Simulation summary

Crystal & Functional & Remark & Activation barrier with respect to the separately adsorbed reactants [eV] \\
\hline
TiBr$_{4}$ + SiI$_{3}$ → TiBr$_{3}$ + SiBrI$_{3}$ reaction with all species adsorbed on Si-terminated TiSi$_{2}$(111) in the C54 structure & optB88-vdW//rev-vdW-DF2 & the same calculation in rev-vdW-DF2 missed its lab check; further bonds break past the saddle; the top lies below the separated reactants or products & 0.67 \\
CH$_{3}$C(C)C(CH)(CH$_{3}$)O* + O* → CH$_{3}$C(C)C(C)(CH$_{3}$)O* + OH* step on the (0001) surface of Ru & rev-vdW-DF2 & this method missed its lab check & 1.46 \\
N$_{2}$H$_{4}$* + Cl* → NH$_{2}$NH* + HCl* step on the (111) surface of Mo & RPBE//rev-vdW-DF2 & freeing the products takes more than this barrier; a reactant or product has no intact minimum & 1.31 \\
CH$_{2}$CC* + O* → CHCC* + OH* step on the (211) surface of Ir & optB88-vdW//rev-vdW-DF2 & the same calculation in rev-vdW-DF2 missed its lab check & 2.13 \\
NH$_{3}$* + Cl* → NH$_{2}$* + HCl* step on the (211) surface of Rh & rev-vdW-DF2 & this method missed its lab check; only an estimate, as no saddle converged; a reactant or product has no intact minimum & 1.84 \\
AlI$_{3}$* + NiCl$_{2}$* → AlClI$_{3}$* + NiCl* on NiAl(110) (Al/Ni termination) & optB88-vdW//rev-vdW-DF2 & the same calculation in rev-vdW-DF2 missed its lab check; close to its periodic image, so may depend on the cell's size; only an estimate, as no saddle converged; further bonds break past the saddle & 0.39 \\